Simulation summary

- Rh(111)-supported Sb5 cluster, adsorbed without reacting with the surface: GGA-PBEsol (remark: the same calculation in r2SCAN+rVV10 missed its lab check) relative energy of the upright or heaped isomer with respect to the flat-lying isomer 3.00 eV
- homogeneous gas reaction of Mo(CH2CHCHCH2)2 with N2O yielding MoO(CH2CHCHCH2)2 and N2 by transfer of an oxygen atom: transition-state theory with Eckart tunneling on PW6B95-D3(BJ)//ωB97X-D3(BJ) (remark: the same calculation in ωB97M-V missed its lab check on rates; needs a change of spin, so may be far slower; overstated, as the saddle lies below the reactants; a far lower saddle may exist) log10 k (k in cm³ molecule⁻¹ s⁻¹, 100 °C, triplet path, high-pressure limit) -9.6, log10 k (k in cm³ molecule⁻¹ s⁻¹, 200 °C, triplet path, high-pressure limit) -10.1, log10 k (k in cm³ molecule⁻¹ s⁻¹, 300 °C, triplet path, high-pressure limit) -10.6, log10 k (k in cm³ molecule⁻¹ s⁻¹, 400 °C, triplet path, high-pressure limit) -11.0
- TiSi (No. 62), Pd diffusion by exchange with a vacancy, on the Ti site, paired with a V_Ti, axes b < c < a: optB86b-vdW on r²SCAN geometries (remark: the same calculation in r2SCAN missed its lab check) activation energy for diffusion with a frozen-in vacancy concentration 2.76 eV
- Si0.5Ge0.5(100) passivated with OH on the Si end and H on the Ge end of every dimer, switching sides from one dimer to the next in the row, surface Si atom (bonded to O, Si and Ge, and to O of the adsorbate; 1.3 Å below the adsorbate-free surface's top heavy atom) beside reacted N2O (split into N2 (with no bond to the surface) and O (on Si)), at a coverage of 0.82/nm²: r²SCAN on r²SCAN+rVV10 geometries (remark: one random arrangement of the alloy; other products may be lower) ground-state q_Bader(Si) 1.81 e, Bader charge on Si in the core-hole state, including the charge of the hole 1.18 e
- Cl substituting for N at the (11-21) twin boundary in WC-type TaN, one solute atom per 0.66 nm²: GGA-PBEsol (remark: not checked against measurements) Rice-Wang embrittlement energy per solute atom, signed negative for embrittlers and positive for cohesion enhancers, solute at its lowest-energy site on either fracture surface -4.77 eV
- non-crystalline Ga2O3, Ga atom (bonded to 4 O at 1.84 to 1.87 Å), non-defective cell, melt-quench realization 7: r²SCAN with semicore states (remark: such values missed their lab check; a learned potential made the glass) ⁷¹Ga quadrupolar coupling constant C_Q -13.0 MHz
- bixbyite In2O3 (Ia-3), Ni on In's site, S6-symmetric In site, charge -1, 2 unpaired electrons, no free-carrier scattering: HSE06 (partly with r²SCAN force constants) + T-matrix and Boltzmann transport (remark: the same calculation in r2SCAN missed its lab check on dopants that give free carriers; the defect's scattering is probably a little low; leaves out scattering by the defect's spin or reorientation) 300 K lattice thermal conductivity at a defect density of 1E17 cm-3 12.8 W m-1 K-1, kL (300 K, defect conc. 1e18 cm⁻³) 12.8 W m-1 K-1, phonon contribution to the thermal conductivity at room temperature with 1 × 10¹⁹ defects per cm³ 12.7 W m-1 K-1, κph (T = 300 K, N_def = 1 × 10²⁰ cm⁻³) 12.3 W m-1 K-1, κL at room temperature with 1 × 10²¹ defects/cm³ 10.3 W m-1 K-1
- the gas-phase protolysis TiCpCl3 + N2H4 → Ti(NH2NH)CpCl2 + HCl: r²SCAN-D4 on a saddle from the learned potential OrbMol-v2 (remark: not checked against measurements; DFT didn't confirm this saddle) electronic energy of the transition state for step 2 of 2 on the singlet pathway relative to the separated reactants -20.5 kJ/mol
- an O vacancy with added NH near the interface of amorphous SiO2 on β-Ga2O3(-201), 1.0 Å into the β-Ga2O3 from interface 1: TASK (remark: one site in one model; shallow levels aren't counted; the passivant doesn't stay bonded at the defect) favored defect charge state with the Fermi level at EV of β-Ga2O3 1 e, most stable charge state q with Fermi level at the conduction-band minimum of β-Ga2O3 0.00 e
- Ga-Zn-O in the amorphous phase (Ga:Zn at. ratio 5:1), O atom (bonded to 3 Ga; 2.68 Å from the defect) at interstitial H (charge -1; as H on metal; nearest metals Zn at 1.6 Å, Ga at 1.8 Å, Ga at 2.7 Å, Ga at 2.8 Å and Ga at 2.8 Å): LAK on r²SCAN geometries (remark: such values missed their lab check; a learned potential made the glass; usually not the lowest form at this charge) oxygen-17 quadrupolar coupling C_Q 5.46 MHz
- O interstitial near the SiO2–Si(001) interface, 0.4 Å into the Si from interface 1, bonded to 2 Si at charge +2, bonded to 2 Si at charge -2: HSE (remark: one site in one model; one charge is only metastable; includes a wider rearrangement of the stack; the defect moves or rebonds away from this site; its depth differs with its charge; this method missed its lab check; includes rebonding) configuration coordinate displacement ΔQ for the +2/0 transition 16.4 amu^½ Å
- GaN(1-100) with an overlayer of SiO2, Si atom (bonded to 3 O at 1.58 to 1.71 Å and 1 N at 1.82 Å; 2.7 Å from the defect's centre; 0.9 Å into the amorphous SiO2 from the interface) at an O vacancy (charge +2; 1.4 Å into the amorphous SiO2 from the interface) in a stack: HSE06 ΔSCF (remark: atoms' shifts narrowly missed their lab check; one small model of the interface; the frozen core made Si's shifts 12% too large in test molecules) EB − ⟨EB⟩ for Si 2p (average taken inside the amorphous SiO2 without the defect) 0.49 eV
- amorphous In-Ga-Zn oxide (In:Ga:Zn = 3:1:2), O atom (neighbours Zn at 1.97 Å (which has 4 O), In at 2.10 Å (6 O), In at 2.19 Å (4 O), In at 2.42 Å (7 O); 3.58 Å from the defect) at an O vacancy (charge 0; the missing O was bonded to 3 In and 1 Ga; nearest metals In at 1.9 Å, In at 2.1 Å, In at 2.3 Å, Ga at 2.9 Å and Zn at 3.3 Å): r²SCAN (remark: not checked against measurements; a learned potential made the glass; with the core hole its sign may differ) initial-state ΔBE(O 1s) vs. the O mean in the defect-free film -0.26 eV, initial-state ΔBE(O 1s) vs. the same atom without the defect -0.30 eV
- AlN(10-10), with one F on each top Al and one H on each top N, O atom (bonded to Mo; one of 2 alike) of intact adsorbed MoO2Cl2, coverage 1.08 per nm²: r²SCAN ΔSCF on r²SCAN+rVV10 geometries (remark: not checked against measurements) ΔBE(O 1s) vs. O bonded to Mo in MoO2Cl2(g) -1.30 eV, ΔBE_initial(O 1s) vs. O bonded to Mo in MoO2Cl2(g) -0.25 eV, final-state component ΔE_final of the O 1s shift from O bonded to Mo in MoO2Cl2 gas -1.05 eV
- reaction HCOOH* → HCO* + OH* on Ru(10-15) precovered with 2.2 tmm per nm², 1.35 nm² cell, tmm: trimethylenemethane: rev-vdW-DF2 (remark: this method missed its lab check on clean surfaces' barriers; the layer has a lower arrangement that the search missed; counts from the reactant's rearranged layer; the search may have missed a lower arrangement of the layer) ΔEa,app (covered − clean), with gas-phase reference states 0.15 eV
- OsSi (No. 221), unsupported 1.46-nm-thick nanosheet with (110) faces, made, number of atomic layers: 7, T: 300 K, transport axis: [1-10]: PBEsol + non-self-consistent spin-orbit coupling on rescaled r²SCAN geometries (remark: not checked against measurements) G_ball/W 7.36 G₀/nm, ballistic conductance normalised to cross-sectional area 0.392 ×10¹⁵ S/m², bulk-normalized ballistic conductance per area 1.15, conductivity normalised by its bulk value at the same constant τ 0.617